{"compound": "Mg8ZnN6", "space_group": "P63/mcm", "system": "Li substituting for Zn", "method": "r²SCAN, against HSE06's band edges", "defect's acceptor level, above the valence-band top [eV]": 0.82, "defect's deepest level, from the nearer band edge [eV]": 0.82}
{"compound": "CO2", "space_group": "P42/mnm", "system": "H interstitial defect", "method": "the study of a defect (r²SCAN+rVV10, against HSE06's band edges)", "defect's formation energy in mid-gap, under the growth that favours it [eV]": 2.62}
{"compound": "BaIn2Te4", "space_group": "Cccm", "method": "DFT-HSE06", "calculated band gap [eV]": 1.66}
{"compound": "Pd2Au3In3 (110)", "space_group": "P4/mmm", "method": "RPBE", "remark": "relaxed again to a volume 8% larger than its try's", "adsorption energy of CO by RPBE [eV]": -0.40, "adsorption energy of COOH by RPBE [eV]": 0.13, "adsorption energy of CO less that of COOH by RPBE [eV]": -0.53}
{"compound": "Zn31SnO16S16", "space_group": "C2", "method": "r²SCANh", "calculated band gap [eV]": 1.50}
{"compound": "ScHf5N6", "space_group": "C2/m", "method": "DFT (LDA)", "density [g/cm³]": 12.76, "energy above competing phases [meV/atom]": 2, "states at Fermi level [per eV per atom]": 0.28}
{"compound": "Cu2ZnGeTe2S2", "space_group": "C2", "method": "DFT-HSE06", "calculated least direct gap [eV]": 1.07, "calculated band gap with spin-orbit coupling [eV]": 0.96}
{"compound": "Pb2MgO3", "space_group": "Pnma", "method": "DFT-r2SCAN", "calculated band gap [eV]": 2.21}
{"compound": "CdPtRh2O6", "space_group": "Cmmm", "system": "neutral O vacancy", "method": "DFT-r2SCAN", "change of the net moment by a vacancy [μB]": -1.63}
{"compound": "Sc3TaN4", "space_group": "Cmmm", "method": "DFT-r2SCAN", "shear modulus [GPa]": 188, "Young's modulus [GPa]": 450}
{"compound": "Co", "space_group": "P4132", "method": "DFT-r2SCAN", "largest atomic moment [μB]": 1.97, "magnetisation [T]": 1.94, "size of the spin polarisation at Fermi level [%]": 68, "lead of parallel spins over the best other order [meV per magnetic atom]": 269, "lab value": "Co (P63/mmc): ordered moment 1.72 μB (for Co, 0 K, neutron diffraction); Co (hcp, P63/mmc): saturation magnetisation 1.8 T"}
{"compound": "ScInS3", "space_group": "I41/amd", "method": "DFT-r2SCAN", "binding energy of a hydrogen-like donor [meV]": 81.1, "orbital radius of a hydrogen-like donor [Å]": 6.56, "static permittivity that screens a point charge": 13.0}
{"compound": "Sc5Ir3", "space_group": "P63/mcm", "method": "DFT-r2SCAN", "formation energy [eV per atom]": -0.88}
{"compound": "BaRhAs", "space_group": "P213", "method": "RPBE", "adsorption energy of H by RPBE [eV]": -0.50, "adsorption energy of CH3 by RPBE [eV]": 0.46, "adsorption energy of H less that of CH3 by RPBE [eV]": -0.97}
{"compound": "Hf36SnSi17C18", "space_group": "P-6m2", "method": "DFT-PBEsol", "shear modulus [GPa]": 116, "Young's modulus [GPa]": 285}
{"compound": "spinel ZnIn2O4", "space_group": "Fd-3m", "system": "gap: HSE06, wavelength: 589, thickness: 500", "method": "r²SCAN with independent particles and HSE06's gap", "spread of the onset of absorption between polarisations [eV]": 0.00, "absorption coefficient at 589 nm [per μm]": 0.00, "limiting solar efficiency of a film 500 nm thick [%]": 1.9, "electronic permittivity by independent particles": 3.86, "Abbe number": 21.4}
{"compound": "HfTaPd6", "space_group": "P4/mmm", "method": "DFT-r2SCAN", "bulk modulus [GPa]": 209}
{"compound": "CdZrF6 (0001)", "space_group": "R-3", "method": "r²SCAN+rVV10", "ionization potential [eV]": 9.67}
{"compound": "Au8CrO4(AsO4)7", "space_group": "C2", "method": "DFT-r2SCAN", "volume [Å³ per atom]": 15.6}
{"compound": "A15 Mo3Ge", "space_group": "Pm-3n", "system": "(221) surface", "method": "DFT-r2SCAN", "surface energy [J/m²]": 2.76}
{"compound": "Li2Ba2Zn15", "space_group": "R-3m", "method": "r²SCAN+rVV10", "elongation of the equilibrium shape": 1, "flatness of the equilibrium shape": 1.077, "share of the equilibrium shape on its main form of face [%]": 32, "mean surface energy of the equilibrium shape [J/m²]": 0.92, "formation energy of a 5 nm particle [eV per atom]": -0.053, "sphericity of the equilibrium shape": 0.96}
{"compound": "La5Te7", "space_group": "C2/m", "method": "r²SCAN+rVV10", "net magnetic moment [μB per atom]": 0.00}
{"compound": "La5Ge3", "space_group": "P63/mcm", "method": "DFT-r2SCAN", "density [g/cm³]": 6.17, "energy above competing phases [meV/atom]": 39, "cohesive energy [eV/atom]": 4.72, "states at Fermi level [per eV per atom]": 0.68}
{"compound": "GdTiSbO6", "space_group": "Pna21", "method": "DFT-HSE06", "calculated band gap [eV]": 4.42}